DFT results

[LDA] GeBiSbSe4 (space group No. 160), freestanding sheet, N = 2 layers (remark: doubtful): electron work function = 5.82 eV
[GGA-PBEsol] Zr4AgCu(100) surface (space group No. 12), 11.4 Å slab: electron work function = 3.93 eV